## Ba8Sb4H2O (I4/mmm, #139)
r²SCAN+rVV10 results
mean atoms-in-molecules (AIM) charge on Ba: 1.31 e
mean atoms-in-molecules (AIM) charge on Sb: -1.88 e
mean atoms-in-molecules (AIM) charge on O: -1.48 e
mean atoms-in-molecules (AIM) charge on H: -0.73 e

## Ti2IrN (R-3m, #166)
r²SCAN results
mean atoms-in-molecules (AIM) charge on Ti: 1.59 e
mean atoms-in-molecules (AIM) charge on Ir: -1.34 e
mean atoms-in-molecules (AIM) charge on N: -1.83 e

## BaSbO3 (R-3, #148)
r²SCAN results
mean atoms-in-molecules (AIM) charge on Ba: 1.60 e
mean atoms-in-molecules (AIM) charge on Sb: 2.50 e
mean atoms-in-molecules (AIM) charge on O: -1.37 e

## Pd5Ga2 (Pnma, #62)
r²SCAN results
mean atoms-in-molecules (AIM) charge on Pd: -0.28 e
mean atoms-in-molecules (AIM) charge on Ga: 0.69 e